{"compound": "RaSrBiI", "space_group": "#160", "method": "r2SCAN + SOC", "r2SCAN gap with the coupling [eV]": 0.82}